{"compound": "c-[C(CHCH)CHCHCHCH] adsorbed on RuAl(100) with Al termination", "method": "optB88-vdW//rev-vdW-DF2", "remark": "the same calculation in rev-vdW-DF2 missed its lab check", "formation energy referenced to gas-phase CH4 and H2 [eV]": 7.06}
{"compound": "Mo(N(CH3)2) adspecies on (111)-oriented Mo", "method": "rev-vdW-DF2", "remark": "this method missed its lab check", "E_form using solid Mo and CH4, NH3 and H2 gases as references [eV]": 0.51}
{"compound": "O interstitial in amorphous InGaZnO4", "system": "Fermi energy at the conduction band edge, ½O2 reference, site relaxing to an O–O peroxide dimer in the 0 charge state, with Ga at 1.91 Å and In at 2.13 Å on one end, two In at 2.19 and 2.33 Å on the other", "method": "DD-PBE0", "remark": "a learned potential made the glass; not checked against measurements, and a related check on crystals missed; one site in one model", "defect formation energy E^f[X^q] for q = 0 [eV]": 0.91}
{"compound": "Cu(111) with adsorbed CH2CHCHCHCHCH", "method": "r²SCAN+rVV10//rev-vdW-DF2", "remark": "the same calculation in rev-vdW-DF2 missed its lab check", "formation energy referenced to gas-phase CH4 and H2 [eV]": 7.19}
{"compound": "hydrogen adatom on CN-precovered rhodium (111) (2.0 × 10¹⁴ CN per cm²)", "system": "lateral cell area: 1.01 nm²", "method": "optB88-vdW//rev-vdW-DF2", "remark": "the same calculation in rev-vdW-DF2 missed its lab check on clean surfaces", "E_f [reference species: H2(g)] [eV]": -0.42, "ΔΔE_ads vs. clean surface (positive = weaker binding) [eV]": 0.04}
{"compound": "adsorbed CHCHCHC on Ru(0001) with preadsorbed O at 11.8 atoms/nm²", "system": "lateral cell area: 1.02 nm²", "method": "r²SCAN+rVV10//rev-vdW-DF2", "remark": "the same calculation in rev-vdW-DF2 missed its lab check on clean surfaces", "formation energy referenced to gas-phase CH4 and H2 [eV]": 5.75, "ΔΔE_ads vs. clean surface (positive = weaker binding) [eV]": 2.39}
{"compound": "Al(Me-amd)I adsorbed on Al/Co-terminated CoAl(110)", "system": "Me-amd: N,N'-dimethylacetamidinate", "method": "RPBE//rev-vdW-DF2", "remark": "the same calculation in rev-vdW-DF2 missed its lab check; a bond is so stretched that an adsorbate may be little more than its pieces", "energy of formation from Al(s), CH4(g), NH3(g), HI(g) and H2(g) [eV]": 1.69}
{"compound": "interstitial Cl in amorphous In-Ga-Zn oxide (In:Ga:Zn = 10:1:1)", "system": "at a site where it rests at charge -1 as a chloride ion, with Cl bonded to In at 2.49 Å, In at 2.54 Å, Fermi level at the conduction band minimum, against ½Cl2", "method": "r²SCAN", "remark": "a learned potential made the glass; not checked against measurements; one site in one model", "defect formation energy E^f[X^q] for q = -1 [eV]": -0.84}
{"compound": "Mo((CH3)3CNH)((CH3)3CN)(NH3) adsorbed on Mo/N-terminated β-Mo2N(001)", "method": "rev-vdW-DF2", "remark": "this method missed its lab check; the program warned about an electronic state", "E_form using solid Mo and CH4, NH3 and H2 gases as references [eV]": 2.42}
{"compound": "adsorbed CH2CH2OH on Ir(111) with preadsorbed F at 11.6 atoms/nm²", "system": "lateral cell area: 1.03 nm²", "method": "rev-vdW-DF2", "remark": "this method missed its lab check on clean surfaces", "E_f [CH4(g)/H2O(g)/H2(g) reference] [eV]": -0.15, "ΔΔE_ads vs. clean surface (positive = weaker binding) [eV]": -1.30}
{"compound": "one added water molecule (whole or as two hydroxyls) in amorphous In-Zn oxide (In:Zn = 1:1)", "system": "at a site beside a void where it rests at charge 0 as two hydroxyls, with O bonded to In at 2.12 Å, Zn at 2.16 Å, Zn at 2.29 Å, and O bonded to Zn at 2.04 Å, In at 2.29 Å, In at 2.33 Å, Fermi level at the conduction band minimum, against water vapour", "method": "HSE", "remark": "a learned potential made the glass; not checked against measurements, and a related check on crystals missed; without dispersion; one site in one model; includes a lasting rearrangement of the glass", "defect formation energy E^f[X^q] for q = 0 [eV]": -0.59}
{"compound": "N on O's site in amorphous In-Ga-Zn oxide (In:Ga:Zn = 3:2:1)", "system": "mean over sites, Fermi level at the conduction band minimum, against ½N2 and ½O2", "method": "DD-PBE0", "remark": "a learned potential made the glass; not checked against measurements, and a related check on crystals missed; a single hole may be bound too weakly", "defect formation energy E^f[X^q] for q = 0 [eV]": 4.68}
{"compound": "CH3CH2CH2/TiN(100) with mixed N/Ti termination", "method": "r²SCAN+rVV10//rev-vdW-DF2", "remark": "the same calculation in rev-vdW-DF2 missed its lab check", "formation energy referenced to gas-phase CH4 and H2 [eV]": 1.83}
{"compound": "HfCp(NH) adsorbed on Hf/N-terminated HfN(100)", "method": "RPBE//rev-vdW-DF2", "remark": "the same calculation in rev-vdW-DF2 missed its lab check; the program warned about an electronic state", "E_form using solid Hf and CH4, NH3 and H2 gases as references [eV]": 4.80}
{"compound": "substitutional Cl at the O site in a-InGaZnO with In:Ga:Zn = 2:2:1", "system": "O site initially coordinated by four In (2.21, 2.23, 2.29, 2.44 Å), Fermi level at the CBM, chemical potentials from ½Cl2 and ½O2", "method": "HSE06 (relaxed in HSE06)", "remark": "a learned potential made the glass; not checked against measurements; one site in one model", "defect formation energy E^f[X^q] for q = +1 [eV]": 1.21, "defect formation energy E^f[X^q] for q = -1 [eV]": 2.38}
{"compound": "adsorbed CH3CH2CH on Al-terminated Al3Ti(110)", "method": "rev-vdW-DF2", "remark": "this method missed its lab check", "formation energy referenced to gas-phase CH4 and H2 [eV]": 2.10}